Calculated properties

compound  system  theory  remark  segregation energy from a substitutional site in bulk Mo (negative if bound) [eV]
Na at the Σ9 (114)[1-10] symmetric tilt grain boundary in bcc Mo  substituting for Mo 2.6 Å from the boundary plane, one solute atom per 0.84 nm²  r2SCAN  this method missed its lab check  -0.07